Simulation summary

Formula  System  Method  Wiberg bond order of the Ce–O bond to the ligand's phenolic group  Wiberg bond index between Ce and the ligand's carbonyl O  Minimum Ce–water Wiberg bond order  Highest Wiberg bond index (WBI) between Ce and a coordinated water molecule
[Ce(C₆H₅O₃)(H₂O)₆]²⁺(aq)  dodecahedral, doublet, ligand bound by 1 carbonyl O and 1 phenolic O; ligand, in any protonation state: maltolate  ωB97M-V/SMD//B3LYP-D4 with no outer waters  0.58  0.40  0.26  0.30